Simulation summary

Task: estimate the r2SCAN+SOC result for free carriers (electrons) in monoclinic V2ZrSrO8 (C2/m).
Answer: Seebeck coefficient at 300 K (doping 1e+18 per cm³) -545 μV/K, Seebeck coefficient at 300 K (doping 1e+19 per cm³) -349 μV/K, Seebeck coefficient at 300 K (doping 1e+20 per cm³) -167 μV/K and Seebeck coefficient at 300 K (doping 1e+21 per cm³) -36 μV/K

Task: estimate the r2SCAN+U result for the V 2p3/2 core level of monoclinic VF4 (P2_1/c).
Answer: binding energy from the valence band top 517.04 eV